Calculated properties

With r²SCAN+rVV10, we obtain for CaBi2Te4 [R-3m] (no spin) a crystal density of 6.65 g/cm³ and a cohesive energy (E_coh) of 3.17 eV/atom.
With HSE06, we obtain for C17H23 [P-3, trigonal] a calculated lowest direct bandgap of 3.26 eV.
Calculations on the (010) IrTa7Nb7ReO40 surface [Cm, monoclinic] with r2SCAN yield an ionisation energy of 7.3 eV.
Calculations on CoGeO4 [Cmmm, orthorhombic] with r2SCAN yield a V/N of 9 Å3/atom.